Simulation summary

1. diamond cubic Si [Fd-3m], As on Si's site next to Zn on Si's site, charge 0, spin 1/2, about Cs symmetry, nucleus: Si with 4 Si at 2.36 to 2.37 Å, 3.83 Å from the atom with the most spin, mean of 2 alike: r²SCAN on HSE06 geometries (remark: the isotropic part lacks core polarization) isotropic ²⁹Si hyperfine coupling a -13.9 MHz, axial ²⁹Si hyperfine coupling b (A∥ = a + 2b) -4.18 MHz
2. alpha-quartz SiO2 [P3221], interstitial Pt, charge +1, spin 1/2, about C2 symmetry, nucleus: Si with 4 O at 1.59 to 1.67 Å, 2.78 Å from the atom with the most spin, mean of 2 alike: PBEsol on HSE06 geometries (remark: the isotropic part lacks core polarization) isotropic ²⁹Si hyperfine coupling a 3.11 MHz, axial ²⁹Si hyperfine coupling b (A∥ = a + 2b) -0.40 MHz
3. β-Si₃N₄, O_N–B_Si pair, charge -1, spin 1/2, on the N site with 3 Si at a mean 1.74 Å, about C1 symmetry, nucleus: Si with 4 N at 1.71 to 1.74 Å, 4.56 Å from the atom with the most spin: DD-PBE0 on HSE06 geometries (remark: this charge is never the stable one; the isotropic part lacks core polarization) isotropic ²⁹Si hyperfine coupling a -43.9 MHz, axial ²⁹Si hyperfine coupling b (A∥ = a + 2b) -2.30 MHz
4. 4H-SiC, Oᵢ–Cᵢ pair, 4H polytype, charge -1, spin 1/2, about Cs symmetry, nucleus: Si with 4 C at 1.82 to 1.93 Å and 1 O at 1.93 Å, 1.82 Å from the atom with the most spin: PBEsol on HSE06 geometries (remark: the isotropic part lacks core polarization) isotropic ²⁹Si hyperfine coupling a 21.4 MHz, axial ²⁹Si hyperfine coupling b (A∥ = a + 2b) 0.53 MHz